Calculated properties

When a neutral Ag-on-Au antisite (site 3 of 3) in La2Au4AgGe3 in P-4m2 (30-atom cell, from the pure elements) is calculated with r²SCAN+rVV10+SOC (remark: doubtful: it includes the strain energy of another functional's geometry), the formation energy is 0.74 eV.
When Zn replacing Cu (Zn_Cu) in orthorhombic K2CuNbS4 in Fddd, no. 70 (substituted fraction x = 1/4) is calculated with HISS, the calculated widest gap near the Fermi level is 2.183 eV, the calculated gap between filled and empty levels is 0.838 eV, the net spin moment of the cell is 1 μB and the largest spin moment on one atom is 0.573 μB.
When beta-tungsten (311) (slab thickness = 4.4 Å) is calculated with PBEsol, the surface energy is 3.75 J/m². Experiment gives W (Im-3m) a mean surface energy of 2.9 J/m².
When cubic V2WFe (110) in Fm-3m, no. 225 (slab thickness = 4.2 Å) is calculated with r2SCAN, the mean distance to the nearest neighbour is 2.339 Å, the distance between the film's outermost nuclei is 2.140 Å and the shortest distance between two atoms is 2.296 Å.
We ran HSE06 on tetragonal MgLaIrGe2 (100) in I-4m2, no. 119 (slab thickness = 8.3 Å) and found that its density of states within about 0.2 eV of the Fermi level is 0.489 states/eV per atom.
When Co replacing Cu (Co_Cu) in tetragonal WPt9Cu2 in P4/mmm, no. 123 (substituted fraction x = 1/8) is calculated with r²SCAN+rVV10 (remark: doubtful), the net spin moment of the cell is 3.564 μB.
We ran r2SCAN on Ge replacing As (Ge_As) (site 4 of 5) in orthorhombic ordered In0.75Ga0.25As in Amm2, no. 38 (substituted fraction x = 1/16) and found that its substitution energy is 1.44 eV.
We ran r²SCAN+SOC on Sr2Pd3AlSi4 in P-4m2 and found that its density of states within about 0.4 eV of the Fermi level is 0.352 states/eV per atom.
We ran PET-OMat-S (machine-learned potential) on Sr substituting for Ba in BaPd5 in P6/mmm (1 in 6) and found that its substitution energy is -0.21 eV.
We ran HISS+SOC on Pb2HgS3 in C2/m and found that its calculated smallest direct gap is 1.803 eV.
We ran PBEsol on Hf replacing Zr (Hf_Zr) (14-fold site) in tetragonal Zr3Pt5 in P4/mmm, no. 123 (substituted fraction x = 1/12) and found that its substitution energy is -0.10 eV.
When trigonal ordered Hg0.25Zn0.75Se in P3m1, no. 156 is calculated with r2SCAN, the formation energy is -0.67 eV per atom.
When Fe replacing Nb (Fe_Nb) in tetragonal Nb4O5 in P42/nmc, no. 137 (substituted fraction x = 1/16) is calculated with mBEEF (remark: doubtful: it includes the strain energy of another functional's geometry), the substitution energy is 2.25 eV.
We ran r²SCAN+D3(BJ)-ATM on Cd substituting for Sn in α-PbO2-type SnO2 in Pbcn (1 in 8) (remark: doubtful: it includes the strain energy of another functional's geometry) and found that its substitution energy is 5.94 eV.
When tetragonal Mg12PtIn3 in P4/mmm, no. 123 is calculated with HSE06, the density of states within about 0.4 eV of the Fermi level is 0.368 states/eV per atom.
When tetragonal Ta2RuPt in I4/mmm, no. 139 is calculated with mBEEF, the density of states within about 0.4 eV of the Fermi level is 0.709 states/eV per atom.
We ran PBEsol on the (11-20) surface of CdAlSbS in R3m (8.5 Å film) and found that its surface energy is 0.45 J/m².
We ran r²SCAN+rVV10 on the (010) surface plane of monoclinic Co2V2O7 (cobalt pyrovanadate) in C2/m, no. 12 (slab thickness = 4.2 Å) and found that its electron affinity is 4.55 eV.
When rhombohedral RhFeNi2O6 in R3, no. 146 is calculated with r²SCAN-L (remark: doubtful: the moment doesn't fit the electron count, so bands are partly filled on this k-mesh), the largest spin moment on one atom is 2.400 μB.
We ran r²SCAN+rVV10 on orthorhombic VPt2Ni in F222, no. 22 and found that its density of states within about 0.4 eV of the Fermi level is 0.946 states/eV per atom.
When rock salt lanthanum antimonide is calculated with r²SCAN+SOC, the density of states within about 0.4 eV of the Fermi level is 0.123 states/eV per atom.
We ran r2SCAN on the (0001) surface of Au2Sb in P63/mmc (17.1 Å film) and found that its mean distance to the nearest neighbour is 2.757 Å, its distance between the film's outermost nuclei is 16.20 Å and its shortest distance between two atoms is 2.722 Å.
We ran HSE06 on a neutral I vacancy (V_I) in rhombohedral TlIO3 (thallium(I) iodate) in R3m, no. 160 (45 atoms per supercell) (remark: doubtful) and found that its calculated widest gap near the Fermi level is 2.103 eV.
When trigonal KCdBiCl6 in P312, no. 149 is calculated with PBEsol, the volume is 31.1 Å³ per atom.